Simulation summary

Q: What does r2SCAN+rVV10 give for the band of the C-H stretch of CH2 bonded to C and N (the higher in wavenumber of 2 such; one mode per cell) at the reacting site after the step Si-H* + Hf(NEtMe)4 → Si-NEtMe* + HfH(NEtMe)3 on H/Si(100)-(2×1) at 1 ML coverage (one H on each dimerized Si) (lateral cell size 1.2 nm²) (remark: not checked against measurements; this method's intensities are noisy on Si and Ge, and weak ones by twofold or more; the product may have lower forms)?
A: The infrared intensity (per cell, field normal to the surface) is 7.4 km/mol.

Task: estimate the rev-vdW-DF2 result for the band of the O-H stretch of hydrogen-bonded OH bonded to Si (the higher in wavenumber of 2 such; one mode per cell) at the reacting site after the step O-SiH3* + H2O → O-SiH2(OH)* + H2 (earlier: SiH3(NiPr2) binds at O-H and loses NiPr2 as HNiPr2) on α-cristobalite SiO2(101) slab bearing 4.9 single silanols (≡Si-OH) per square nanometer of surface (lateral cell size 1.6 nm²) (remark: not checked against measurements; the product may have lower forms).
Answer: infrared intensity (per cell, field normal to the surface) 63 km/mol